{"formula": "rutile TiO2", "case": "W interstitial defect", "xc": "r2SCAN with HSE06 band edges", "remark": "a lower state may be missing; the guest may have taken a host atom's site", "ZPL for capture of a valence-band hole (initial charge state +4) [eV]": 2.41, "lattice reorganization energy λ (h⁺ capture, initial q = +4) [eV]": 0.63, "mean energy of the phonons coupled to hole capture by a centre of charge +4 [meV]": 72, "S (Huang–Rhys, lower bound) for h⁺ capture at q = +4": 8.7, "classical activation energy for non-radiative capture of a hole by the defect with charge +4 [eV]": 1.27, "emission FWHM at 300 K for hole capture in charge state +4 [eV]": 0.53}
{"formula": "CoSi", "sg": "P213", "case": "free-standing 0.66 nm thick (100) film, 12 atomic layers, both faces Co/Si-terminated and cut 1.32 Å above the next Co/Si layer", "xc": "r²SCAN", "remark": "this method missed its lab check on elements' work functions; magnetic here, unlike the bulk, perhaps spuriously", "work function [eV]": 4.74}
{"formula": "adsorbed CHC(C)O on Rh(211) with preadsorbed O at 16.9 atoms/nm²", "case": "1.07 nm² cell", "xc": "rev-vdW-DF2", "remark": "the surface itself rearranges; the layer rearranges into a higher form than its reference, and a lower one may exist; an adsorbed state may be short-lived; the layer has a lower arrangement that the search missed; may include a further rebuilding of the surface; the layer is metastable", "Bader charge on the adsorbate (net) [e]": -0.54, "ΔΦ (after minus before adsorption) [eV]": -0.19, "top harmonic vibrational frequency of the adsorbed species [cm^-1]": 3000}
{"formula": "Zn(C2H5)(acac) adsorbed on Cu(111)", "case": "acac: acetylacetonate", "xc": "r2SCAN+rVV10//rev-vdW-DF2", "remark": "the same calculation in rev-vdW-DF2 missed its lab check on binding energies", "harmonic Gibbs free energy of adsorption at 10 Pa and 200 °C [eV]": -0.31, "harmonic Gibbs free energy of adsorption at 10 Pa and 300 °C [eV]": -0.03, "harmonic Gibbs free energy of adsorption at 10 Pa and 400 °C [eV]": 0.24}
{"formula": "gaseous Ti(OiPr)4⁺", "case": "doublet, cation of: tetraisopropoxotitanium (TTIP)", "xc": "ωB97X-D3(BJ)", "shortest central atom–ligand distance d(Ti–O) [Å]": 1.739, "max. central atom-ligand distance d(Ti-O) [Å]": 2.054, "smallest ∠(O–Ti–O) [°]": 105, "max. bond angle O-Ti-O [°]": 113}
{"formula": "AlI2* → AlI* + I* on Al/Ni-terminated NiAl(110)", "xc": "r2SCAN+rVV10//rev-vdW-DF2", "remark": "the same calculation in rev-vdW-DF2 missed its lab check", "intrinsic activation energy of the surface step, from the adsorbed reactant [eV]": 0.07}
{"formula": "an isolated pair of neutral P and Mn atoms", "case": "lowest electronic state found, relative to the separate atoms", "xc": "scalar-relativistic r2SCAN", "remark": "not checked against measurements", "V(r = 0.5 Å) [eV]": 773.0, "V(r = 0.6 Å) [eV]": 452.1, "V(r = 0.7 Å) [eV]": 276.6, "V(r = 0.8 Å) [eV]": 165.5, "V(r = 0.9 Å) [eV]": 98.46, "V(r = 1 Å) [eV]": 60.02}
{"formula": "one Ni atom on free-standing pristine monolayer 1H-WSe2", "xc": "rev-vdW-DF2 on r2SCAN+rVV10 geometries", "remark": "the same calculation in r2SCAN+rVV10 missed its lab check", "E_bind at the most favourable binding site, free-atom reference, positive when bound [eV]": 2.78, "energy of the transition state for crossing the sheet, with the free atom as zero [eV]": -1.29}
{"formula": "gaseous SiH2(PMe3)", "case": "name: dihydrido(trimethylphosphine)silicon", "xc": "binary-encounter-Bethe (BEB) theory on Hartree-Fock orbitals with an ωB97M-V threshold", "remark": "not checked against measurements", "total ionization cross section at an incident electron energy of 50 eV [Å²]": 16.5, "total ionization cross section at an incident electron energy of 70 eV [Å²]": 16.8, "total ionization cross section at an incident electron energy of 100 eV [Å²]": 15.8, "total ionization cross section at an incident electron energy of 200 eV [Å²]": 11.9, "total ionization cross section at an incident electron energy of 500 eV [Å²]": 6.75, "total ionization cross section at an incident electron energy of 1000 eV [Å²]": 4.03}
{"formula": "amorphous Si44N62H26 (a model of SiN:H at 20 at.% H concentration)", "case": "reaction Si-N + H2S → Si-SH + H-N of one molecule with one Si-N bond, at one 1.79 Å bond picked for a low transition state, for a low product and as typical, with the attacked Si bonded to 1 H and 3 N, and the leaving N to 1 H and 2 Si at angles of 109° and 136° to the bond", "xc": "PBE0-D3(BJ) on r2SCAN+rVV10 geometries", "remark": "barely checked against measurements; the glass is a bond-switching model; probably about 0.2 eV too low, to judge by coupled cluster on molecules", "reaction barrier measured from the molecule's most stable state beside the bond [eV]": 0.22}
{"formula": "Ge", "sg": "Fd-3m", "case": "in tension along [100], other stresses relaxed", "xc": "r²SCAN", "remark": "this method missed its lab check", "ideal tensile strength (ITS, first local maximum in true stress) [GPa]": 18.1, "ratio of theoretical strength to Young's modulus (σth/E)": 0.178}
{"formula": "nonpolar layered hexagonal Al0.67Sc0.33N with its layers held flat and calcium substituting for 2.08% of the cations and oxygen for 2.08% of the anions", "case": "stress-free, one quasi-random Al31Sc16CaN47O cell", "xc": "r2SCAN+rVV10", "remark": "not checked against measurements", "ΔE relative to wurtzite [meV per formula unit]": 78.1}